Simulation summary

Task: estimate the DFT-r2SCAN result for Mo substituting for W in HfW2O8 [P-3m1] (1 in 6).
Answer: lattice parameter a 5.860 Å, cell parameter along the c axis 6.139 Å, avg. dopant–NN distance (4 neighbors) 1.765 Å and ΔV_atom/V_atom -0.008 %

Task: estimate the DFT-r2SCAN result for Zr3CrAl2C2 [P3m1].
Answer: lattice parameter a 3.243 Å and cell parameter along the c axis 14.12 Å

Task: estimate the DFT-r2SCAN result for a two-dimensional (2D) nanosheet of WMo2O8.
Answer: lattice parameter a 5.696 Å and thickness d from the bottommost to the topmost atom 6.973 Å

Q: What does DFT-r2SCAN give for Ba2Pd4AuSn3 [P-4m2]?
A: The lattice parameter a is 4.731 Å and the cell parameter along the c axis is 10.77 Å.

Q: What does DFT-r2SCAN give for Pb at the Ti position in L12 TiRh3 (substitution level 1/8)?
A: The lattice parameter a is 3.842 Å, the avg. dopant–NN distance (12 neighbors) is 2.783 Å and the ΔV_atom/V_atom is 1.697 %.

Task: estimate the DFT-HSE06 result for Zn at the Bi position (site 2 of 2) in Sr2Bi2O5 [P2_1/m] (substitution level 1/8).
Answer: lattice parameter a 7.495 Å, lattice constant b 6.126 Å, cell parameter along the c axis 7.681 Å, avg. dopant–NN distance (3 neighbors) 1.849 Å and ΔV_atom/V_atom -1.234 %

Task: estimate the DFT-r2SCAN result for N at the O position in KScO2 [P6_3/mmc] (substitution level 1/16).
Answer: lattice parameter a 3.225 Å, cell parameter along the c axis 12.20 Å, avg. dopant–NN distance (3 neighbors) 2.196 Å and ΔV_atom/V_atom 0.796 %

Q: What does DFT-r2SCAN give for Cd at the Ga position in Co5Ni2Ga [Amm2] (substitution level 1/4)?
A: The lattice parameter a is 4.081 Å, the lattice constant b is 4.951 Å, the cell parameter along the c axis is 8.844 Å, the avg. dopant–NN distance (12 neighbors) is 2.571 Å and the ΔV_atom/V_atom is 1.745 %.